| formula | system | theory | shortest Pt-O distance [Å] |
|---|---|---|---|
| Pt adatom on free-standing O-doped 1H-MoTe2 monolayer (one upper-face Te replaced by O) | in its adsorbed configuration, reached from the upper face | r²SCAN+rVV10 | 2.42 |